DFT results

gaseous Al(N(CH3)2)2(Me-amd) (10 Pa in 100 Pa of N2, Me-amd: N,N'-dimethylacetamidinate) was studied in unimolecular rate theory on ωB97M-V//PBE0-D3(BJ) (remark: this method missed its lab check on main-group rates), where its log10 of the total unimolecular decomposition rate constant in s⁻¹ at 100 °C, one-step channels equals -13.5, its log10 of the total unimolecular decomposition rate constant in s⁻¹ at 200 °C, one-step channels equals -8.1, its log10 of the total unimolecular decomposition rate constant in s⁻¹ at 300 °C, one-step channels equals -4.6, its log10 of the total unimolecular decomposition rate constant in s⁻¹ at 400 °C, one-step channels equals -2.1 and its temperature at which the overall one-step unimolecular dissociation rate reaches 0.01 s⁻¹ equals 405 °C. gaseous RhO2 (10 Pa in 100 Pa of N2) was studied in unimolecular rate theory on CCSD(T)//PBE0-D3(BJ) (remark: the same calculation in ωB97M-V missed its lab check on main-group rates; a large T1 diagnostic; the program warned about an electronic state), where its log10 of the total unimolecular decomposition rate constant in s⁻¹ at 100 °C, one-step channels equals -46.4, its log10 of the total unimolecular decomposition rate constant in s⁻¹ at 200 °C, one-step channels equals -34.6, its log10 of the total unimolecular decomposition rate constant in s⁻¹ at 300 °C, one-step channels equals -27.0 and its log10 of the total unimolecular decomposition rate constant in s⁻¹ at 400 °C, one-step channels equals -21.6. Within unimolecular rate theory on ωB97M(2)//PBE0-D3(BJ), gaseous HiPr-amd (10 Pa in 100 Pa of N2, HiPr-amd: N,N'-diisopropylacetamidine) (remark: the same calculation in ωB97M-V missed its lab check on main-group rates; faster routes may be missing) is found to have a log10 of the total unimolecular decomposition rate constant in s⁻¹ at 100 °C, one-step channels of -19.7, a log10 of the total unimolecular decomposition rate constant in s⁻¹ at 200 °C, one-step channels of -12.8, a log10 of the total unimolecular decomposition rate constant in s⁻¹ at 300 °C, one-step channels of -8.3, a log10 of the total unimolecular decomposition rate constant in s⁻¹ at 400 °C, one-step channels of -4.7 and a temperature at which the overall one-step unimolecular dissociation rate reaches 0.01 s⁻¹ of 485 °C. gaseous Al(CH3CH(CH2)CH3)2Br (10 Pa in 100 Pa of N2) was studied in unimolecular rate theory on r2SCAN-D4//PBE0-D3(BJ) (remark: the same calculation in ωB97M-V missed its lab check on main-group rates), where its log10 of the total unimolecular decomposition rate constant in s⁻¹ at 100 °C, one-step channels equals -0.5, its log10 of the total unimolecular decomposition rate constant in s⁻¹ at 200 °C, one-step channels equals 2.4, its log10 of the total unimolecular decomposition rate constant in s⁻¹ at 300 °C, one-step channels equals 4.2, its log10 of the total unimolecular decomposition rate constant in s⁻¹ at 400 °C, one-step channels equals 5.6 and its temperature at which the overall one-step unimolecular dissociation rate reaches 0.01 s⁻¹ equals 60 °C. Within unimolecular rate theory on ωB97M-V//PBE0-D3(BJ), gaseous Al(C2H5)2Cp (10 Pa in 100 Pa of N2) (remark: this method missed its lab check on main-group rates) is found to have a log10 of the total unimolecular decomposition rate constant in s⁻¹ at 100 °C, one-step channels of -10.4, a log10 of the total unimolecular decomposition rate constant in s⁻¹ at 200 °C, one-step channels of -5.5, a log10 of the total unimolecular decomposition rate constant in s⁻¹ at 300 °C, one-step channels of -2.2, a log10 of the total unimolecular decomposition rate constant in s⁻¹ at 400 °C, one-step channels of 0.0 and a temperature at which the overall one-step unimolecular dissociation rate reaches 0.01 s⁻¹ of 310 °C. Within unimolecular rate theory on ωB97M-V//PBE0-D3(BJ), gaseous Ni(dmap)2 (10 Pa in 100 Pa of N2, dmap: 1-dimethylamino-2-propoxide) (remark: this method missed its lab check on main-group rates; faster routes may be missing; the fastest channel needs a change of spin, so may be far slower; spin-contaminated; a ground state's spin is unsure) is found to have a log10 of the total unimolecular decomposition rate constant in s⁻¹ at 100 °C, one-step channels of -9.7, a log10 of the total unimolecular decomposition rate constant in s⁻¹ at 200 °C, one-step channels of -4.7, a log10 of the total unimolecular decomposition rate constant in s⁻¹ at 300 °C, one-step channels of -1.4, a log10 of the total unimolecular decomposition rate constant in s⁻¹ at 400 °C, one-step channels of 0.9 and a temperature at which the overall one-step unimolecular dissociation rate reaches 0.01 s⁻¹ of 280 °C. Within unimolecular rate theory on ωB97M(2)//PBE0-D3(BJ), gaseous OCHNCO (10 Pa in 100 Pa of N2) (remark: the same calculation in ωB97M-V missed its lab check on main-group rates; faster routes may be missing) is found to have a log10 of the total unimolecular decomposition rate constant in s⁻¹ at 100 °C, one-step channels of -18.1, a log10 of the total unimolecular decomposition rate constant in s⁻¹ at 200 °C, one-step channels of -11.4, a log10 of the total unimolecular decomposition rate constant in s⁻¹ at 300 °C, one-step channels of -7.0, a log10 of the total unimolecular decomposition rate constant in s⁻¹ at 400 °C, one-step channels of -4.1 and a temperature at which the overall one-step unimolecular dissociation rate reaches 0.01 s⁻¹ of 500 °C. Within unimolecular rate theory on PBE0-D3(BJ), gaseous AlH2(Me-amd) (10 Pa in 100 Pa of N2, Me-amd: N,N'-dimethylacetamidinate) (remark: the same calculation in ωB97M-V missed its lab check on main-group rates) is found to have a log10 of the total unimolecular decomposition rate constant in s⁻¹ at 100 °C, one-step channels of -17.3, a log10 of the total unimolecular decomposition rate constant in s⁻¹ at 200 °C, one-step channels of -11.2, a log10 of the total unimolecular decomposition rate constant in s⁻¹ at 300 °C, one-step channels of -7.1, a log10 of the total unimolecular decomposition rate constant in s⁻¹ at 400 °C, one-step channels of -4.2 and a temperature at which the overall one-step unimolecular dissociation rate reaches 0.01 s⁻¹ of 505 °C. gaseous Hf(CH3)2Cp2 (10 Pa in 100 Pa of N2) was studied in unimolecular rate theory on r2SCAN-D4//PBE0-D3(BJ) (remark: the same calculation in ωB97M-V missed its lab check on main-group rates; faster routes may be missing), where its log10 of the total unimolecular decomposition rate constant in s⁻¹ at 100 °C, one-step channels equals -10.8, its log10 of the total unimolecular decomposition rate constant in s⁻¹ at 200 °C, one-step channels equals -5.9, its log10 of the total unimolecular decomposition rate constant in s⁻¹ at 300 °C, one-step channels equals -2.7, its log10 of the total unimolecular decomposition rate constant in s⁻¹ at 400 °C, one-step channels equals -0.5 and its temperature at which the overall one-step unimolecular dissociation rate reaches 0.01 s⁻¹ equals 330 °C. gaseous CH2CCHC(CH2)OH (10 Pa in 100 Pa of N2) was studied in unimolecular rate theory on CCSD(T)//PBE0-D3(BJ) (remark: the same calculation in ωB97M-V missed its lab check on main-group rates; faster routes may be missing), where its log10 of the total unimolecular decomposition rate constant in s⁻¹ at 100 °C, one-step channels equals -29.2, its log10 of the total unimolecular decomposition rate constant in s⁻¹ at 200 °C, one-step channels equals -20.2, its log10 of the total unimolecular decomposition rate constant in s⁻¹ at 300 °C, one-step channels equals -14.2, its log10 of the total unimolecular decomposition rate constant in s⁻¹ at 400 °C, one-step channels equals -9.8 and its temperature at which the overall one-step unimolecular dissociation rate reaches 0.01 s⁻¹ equals 675 °C. Within unimolecular rate theory on ωB97M(2)//PBE0-D3(BJ), gaseous Al(Me-amd)(C2H5)2 (10 Pa in 100 Pa of N2, Me-amd: N,N'-dimethylacetamidinate) (remark: the same calculation in ωB97M-V missed its lab check on main-group rates) is found to have a log10 of the total unimolecular decomposition rate constant in s⁻¹ at 100 °C, one-step channels of -16.8, a log10 of the total unimolecular decomposition rate constant in s⁻¹ at 200 °C, one-step channels of -10.5, a log10 of the total unimolecular decomposition rate constant in s⁻¹ at 300 °C, one-step channels of -6.3, a log10 of the total unimolecular decomposition rate constant in s⁻¹ at 400 °C, one-step channels of -3.4 and a temperature at which the overall one-step unimolecular dissociation rate reaches 0.01 s⁻¹ of 460 °C. Within unimolecular rate theory on ωB97M(2)//PBE0-D3(BJ), gaseous Al(C2H5)Cl2 (10 Pa in 100 Pa of N2) (remark: the same calculation in ωB97M-V missed its lab check on main-group rates) is found to have a log10 of the total unimolecular decomposition rate constant in s⁻¹ at 100 °C, one-step channels of -10.4, a log10 of the total unimolecular decomposition rate constant in s⁻¹ at 200 °C, one-step channels of -5.6, a log10 of the total unimolecular decomposition rate constant in s⁻¹ at 300 °C, one-step channels of -2.4, a log10 of the total unimolecular decomposition rate constant in s⁻¹ at 400 °C, one-step channels of -0.1 and a temperature at which the overall one-step unimolecular dissociation rate reaches 0.01 s⁻¹ of 315 °C.